DFT results

compound; space group; case; method; remark; theoretical smallest direct gap [eV]
InGaAl2P2Sb2; P2; -; HSE; -; 0.949
CdHg3Zn4S8; P3m1; -; B1WC; -; 1.238
CsKAs2O4; C2; in the unit cell of CsKSb2O4; HSE; -; 3.686
Cd3ZnS4; P-43m; at p = 6 GPa; WC; -; 1.301
In2AlN3; P3m1; -1.5% strain along the [0001] axis, no transverse cell relaxation; HSE; -; 1.470
Pb5S3Se2; R-3m; -4.5% strain applied along the [0001] axis; r2SCAN+rVV10; doubtful: the gap is so narrow that the bands may be crossed or inverted; 0.466
GaAl3PAs3; Cm; -; HSE; -; 2.437
BaIn2S2Se2; Cccm; -; PBEsol0; -; 3.608